Calculations on gaseous ReMe⁺ (sextet, cation of: methylrhenium) with ωB97X-D3(BJ) yield a Re-C distance of 2.042 Å.